Compound & Space group & Case & Method & Remark & Result \\
\hline
RuFeIr$_{4}$ & Pmmm & $\mathrm{V_{Ru}}^{×}$ center, relative to the pure elements, supercell of 36 atoms & PET-OMat-S (machine-learned potential) & - & formation energy 1.99 eV \\
Mg$_{6}$Rh$_{2}$Pd & P$\bar{3}$m1 & - & DFT-PBEsol & - & formation energy -0.39 eV/atom \\
Ag3SnSe4 & Fmm2 & - & DFT-r2SCAN & - & density of states within about 0.4 eV of the Fermi level 0.528 states/eV per atom \\
Mg4In5Ga & P4/mmm & (110) surface, 9.1 Å film & N12 & - & density of states within about 0.2 eV of the Fermi level 0.450 states/eV per atom \\
Hf$_{3}$Te$_{2}$Se$_{4}$ & Pm & - & r2SCAN+D3(BJ) & - & volume 27.4 Å³/atom \\
Y$_{2}$ScAu & Imm2 & - & DFT-r2SCAN & - & volume 26.0 Å³/atom \\
Ni$_{2}$AuGa & P4/mmm & $\mathrm{V_{Au}}^{×}$ center, relative to the pure elements, supercell of 32 atoms & MS1 & doubtful: it includes the strain energy of another functional's geometry & formation energy 2.04 eV \\
Al$_{9}$NiPt$_{5}$ & R3 & - & DFT-PBEsol & - & longitudinal speed of sound in a polycrystal 5.434 km/s; transverse speed of sound in a polycrystal 2.982 km/s; elastic Debye temperature 396.8 K \\
(10$\bar{1}$0)-oriented Ba$_{2}$NF surface & R$\bar{3}$m & 8.0 Å thin film & r2SCAN+D3(BJ) & - & calculated band gap 0.00 eV \\
ZrOsAs & P31m & $\mathrm{Al_{As}}$ center (next to 6 Os and 3 Zr), 1 out of 9 & DFT (LDA) & doubtful: the cells may differ in a second way, such as a distortion that only some of them made, so their differences needn't come from the stated change & density of states within about 0.4 eV of the Fermi level 0.459 states/eV per atom \\
Mg$_{2}$Rh$_{5}$NiB$_{2}$ & P4/mbm & $\mathrm{Mg_{Ni}}^{×}$ center, relative to the pure elements, supercell of 40 atoms & r2SCAN+rVV10 & - & formation energy -1.08 eV \\
Zr$_{6}$CN$_{4}$O & C2 & - & DFT-r2SCAN & - & density 7.119 g/cm³; mean distance to the nearest neighbour 2.253 Å; lattice constant a 5.642 Å; lattice constant b 9.792 Å; lattice constant c 5.651 Å; β of the conventional cell 109.4 ° \\
Sn$_{2}$TiTe$_{2}$Se$_{4}$ & C2/m & - & rev-vdW-DF2 & - & density 5.900 g/cm³; mean distance to the nearest neighbour 2.669 Å; lattice constant a 6.982 Å; lattice constant b 11.71 Å; lattice constant c 5.900 Å; β of the conventional cell 91.67 ° \\
(110)-oriented RuRh$_{2}$Co surface & P4/mmm & 7.5 Å thin film & DFT-PBEsol & - & density of states within about 0.2 eV of the Fermi level 1.417 states/eV per atom; spin polarisation near the Fermi level -27.64 %; largest spin moment on one atom 1.770 μB \\
GeSiO4 & Cmmm & P substituting for O (next to 2 Ge and 1 Si), 1 in 32 & DFT-HSE06 & - & substitution energy 8.90 eV \\
(001)-oriented Co$_{2}$Ge surface & P4/nmm & 17.5 Å thin film & DFT-PBEsol & - & surface energy 1.34 J/m2 \\
Cd3HgTe4 & P3m1 & (11-20) surface, 6.9 Å film & DFT-r2SCAN & - & surface energy 0.22 J/m2 \\
Y4CoIrPd & P2/m & - & PET-OMat-S (machine-learned potential) & - & volume 22.6 Å³/atom \\
(0001)-oriented Ca$_{4}$Pt$_{2}$Pd surface & R$\bar{3}$m & 7.9 Å thin film & DFT-r2SCAN & - & work function 2.44 eV \\
InGa$_{3}$Se$_{4}$ & Cm & nanosheet, 2-layer stack & SevenNet-l3i5+D3(BJ) (machine-learned potential) & - & cleavage energy 0.30 J/m2 \\
Li$_{6}$Ta$_{6}$O$_{17}$N & P1 & - & MVS & - & largest spin moment on one atom 0.551 μB \\
Sc6FeSe2 & P-62m & (10-10) surface, 19.0 Å film & DFT-r2SCAN & - & work function 3.13 eV \\
(100)-oriented BaSr$_{2}$Zn$_{4}$ surface & Immm & 11.0 Å thin film & PET-OMat-S (machine-learned potential) & - & surface energy 0.42 J/m2 \\
(010)-oriented Ga$_{2}$PSb surface & C2/m & 5.5 Å thin film & DFT-r2SCAN & - & surface energy 0.64 J/m2 \\